First-principles data

Compound  Space group  System  Theory  Strain energy Es [meV/atom]  Average in-plane stress (tensile positive) [GPa]
Mg2Cd3S4Se  Imm2, #44  +0.75% biaxial strain in the (001) plane  r²SCAN  0.420  0.352
PtCu3  Pm-3m  +1.2% biaxial strain in the (001) plane  MEAM (force field)  1.443  1.480